{"compound": "the gas-phase reaction WO2Br2 + NH3 → WO2Br(NH2) + HBr", "method": "PBE0-D3(BJ)", "remark": "not checked against measurements", "ΔrH(298 K) [kJ/mol]": 35.5, "ΔrS(298 K, 1 bar) [J/(mol K)]": 1}
{"compound": "monoclinic hafnium oxide", "space_group": "P2_1/c", "system": "(Si_Hf + O_i) complex, charge -1, spin 1/2, about C1 symmetry, nucleus: Si with 4 O at 1.63 to 1.66 Å, part of the defect, 3.09 Å from the atom with the most spin", "method": "DD-PBE0 on HSE06 geometries", "remark": "this charge is never the stable one", "spin-up minus spin-down electron count in the atom's Voronoi cell [electrons]": 0.012}